Simulation summary

Compound & Space group & Theory & Remark & Bulk elastic modulus [GPa] \\
\hline
AuClCsF2 & #12 & PET-MAD-S 1.6 (machine-learned potential) & - & 12 \\
Hf4SbAsP2 & P-6m2 & PET-OMAD-S (machine-learned potential) & - & 131 \\
Al3CoHfNi2Zr2 & #38 & SevenNet-0 (machine-learned potential) & doubtful: it relaxed to a cell whose proportions differ from the given one's by over 8% & 120 \\
Sn4RuP4 & P1 & PET-OMat-S (machine-learned potential) & - & 78 \\
OSSb2Se & #12 & r2SCAN+D3(BJ) & - & 30 \\
CuInNi2 & #119 & PET-OMat-S (machine-learned potential) & - & 140 \\
MgGeN2 & I-42d & PET-OMAD-S (machine-learned potential) & - & 151 \\
MnFeNi5Ga & Amm2 & r²SCAN & doubtful & 180 \\
SrIr2Si2 & I4/mmm & PET-OMat-S (machine-learned potential) & - & 105 \\
Fe7Co5Pd2 & P4/mmm & SevenNet-0 (machine-learned potential) & - & 117 \\
H6Rb3Rh & #225 & PBEsol & - & 25 \\
GaIr2Ni5 & #69 & SevenNet-l3i5 (machine-learned potential) & - & 226 \\
Ni2S4Sn & #227 & PET-OMat-S (machine-learned potential) & - & 74 \\
CuAgHgSiS4 & I-4 & PET-OMAD-S (machine-learned potential) & - & 74 \\
Pd8TeS & P-4 & SevenNet-l3i5 (machine-learned potential) & - & 127 \\
CrMo4V8 & #12 & SevenNet-l3i5 (machine-learned potential) & - & 185 \\
ScBiSe & P4/nmm & PBEsol & - & 55 \\
CoMoTiV & #216 & PBEsol & - & 216 \\
Ca2LaIr & Pnma & PBEsol & - & 36 \\
AsCuO2 & #2 & rVV10 & - & 38 \\
As4S3Sc8 & #12 & PBEsol & - & 90 \\
Fe8Pt & I4/mmm & PET-OMat-S (machine-learned potential) & - & 155 \\
MgRhRuSi & #216 & PBEsol & - & 208 \\
MgAg2SiTe2S2 & C2 & r²SCAN & - & 49 \\
BiHg4In2SbSr2 & #8 & PET-OMAD-S (machine-learned potential) & - & 42 \\
CsH4PdRb & #119 & r²SCAN & - & 13 \\
AsPtSb & #198 & PET-MAD-S 1.6 (machine-learned potential) & - & 112 \\
Co4MnRu & #38 & SevenNet-l3i5 (machine-learned potential) & - & 105 \\
Zn3Se2Te & I-4m2 & MACE-MPA-0 (machine-learned potential) & - & 51 \\
BiIrSb & #14 & PBEsol & - & 117 \\
O3TiW & #12 & PBEsol & - & 223 \\
AsFe2NSr & #63 & PBEsol & - & 147 \\